{"compound": "hexagonal strontium nickelate", "space_group": "P6₃/mmc", "method": "GW (G0W0@r2SCAN)", "theoretical min. direct gap [eV]": 2.98, "quasi-particle pole strength at the valence band top": 0.68, "spectral weight of the quasiparticle peak at the CBM": 0.70, "theoretical E_gap with SO coupling [eV]": 2.81, "theoretical minimum direct band gap with spin-orbit coupling [eV]": 2.98}
{"compound": "AgAsS2", "space_group": "R-3", "measured": "AgAsS2 (phase not stated): smallest direct gap = 2.14 eV (293 K, photoconductivity spectral maximum), band gap = 1.95 eV", "method": "HSE06", "theoretical min. direct gap [eV]": 2.49, "theoretical E_gap with SO coupling [eV]": 2.33}
{"compound": "TlBiMn2O6", "space_group": "R3", "method": "r2SCAN+U", "theoretical min. direct gap [eV]": 0.51, "theoretical E_gap with SO coupling [eV]": 0.25}
{"compound": "H₅Rb", "space_group": "C2/m", "method": "HSE06", "theoretical min. direct gap [eV]": 3.62, "theoretical E_gap with SO coupling [eV]": 3.27}
{"compound": "Ag2Sc2NpSe6", "space_group": "C2/m", "method": "HSE06", "theoretical min. direct gap [eV]": 1.81}
{"compound": "CrO₁₀Si₄", "space_group": "P1̄", "method": "HSE06", "theoretical min. direct gap [eV]": 3.75}
{"compound": "Ca₃NaO₆Os", "space_group": "R3̄c", "method": "HSE06", "theoretical min. direct gap [eV]": 2.72}
{"compound": "Br₆InLi₂Tl₃", "space_group": "C2/m", "method": "r2SCAN+rVV10", "theoretical min. direct gap [eV]": 2.02, "theoretical E_gap with SO coupling [eV]": 1.75}
{"compound": "C₁₈H₁₆N₄O", "space_group": "C2/c", "method": "HSE06", "theoretical min. direct gap [eV]": 3.80, "theoretical E_gap with SO coupling [eV]": 3.73}
{"compound": "AgO₁₂Ru₃", "space_group": "R3c", "method": "HSE06", "theoretical min. direct gap [eV]": 0.22}
{"compound": "Ga₃O₁₄Pb₃SbSi₂", "space_group": "P321", "method": "HSE06", "theoretical min. direct gap [eV]": 4.47, "theoretical E_gap with SO coupling [eV]": 3.93, "theoretical minimum direct band gap with spin-orbit coupling [eV]": 4.19}
{"compound": "H₂I₂Pa", "space_group": "R3̄m", "method": "HSE06", "theoretical min. direct gap [eV]": 1.31}